Q: What does LDA give for InGaAl2PN3 (Pm) (remark: doubtful: it includes the strain energy of another functional's geometry)?
A: The mixing enthalpy with respect to Pm InGaAl2N4 and Pm InGaAl2P4 is 266.3 meV atom⁻¹.

Q: What does PBE give for InGaAl2P3N (Pm)?
A: The mixing enthalpy with respect to Pm InGaAl2N4 and Pm InGaAl2P4 is 113.7 meV atom⁻¹.

Task: estimate the LDA result for InGaAl2P2N2 (Pm) (remark: doubtful: it includes the strain energy of another functional's geometry).
Answer: mixing enthalpy with respect to Pm InGaAl2N4 and Pm InGaAl2P4 222.4 meV atom⁻¹